Simulation summary

At the r²SCAN level, AuCrSeS (R3m) shows a ferromagnetic stabilization energy relative to the lowest competing magnetic order of -4 meV per magnetic atom.
According to r²SCAN, BaMgO5Tb2 (I4/mcm) has an E_f of -3.38 eV/atom.
According to r2SCAN, from the optical spectrum, NbGeSb (P4/nmm) (wavelength: 633, thickness: 10) has an ωp,intra of 2.23 eV.
According to r2SCAN+rVV10, Cu3NbSSe3 (R3m) has a calculated density of 5.31 g/cm^3, a decomposition energy ΔEd (compound minus competing phases) of -1 meV/atom and an energy of cohesion of 4.40 eV/atom.